First-principles data

crystal  theory  remark  E above hull [meV atom⁻¹]  crystal density [g/cm³]  formation energy per atom including spin-orbit coupling [eV per atom]
half-Heusler TmPtSb  r²SCAN  4f levels left out  0.0  11.69  -1.360